Q: What does BLYP+D3 give for chlorine-site sulfur (S_Cl) (12-fold site) in Ba₂SrCl₆ (P6̄2m, No. 189) (8.33% S doping)?
A: The calculated largest eigenvalue gap in the neighborhood of the Fermi level is 3.205 eV and the calculated ε(lowest unoccupied) − ε(highest occupied) is 0.292 eV.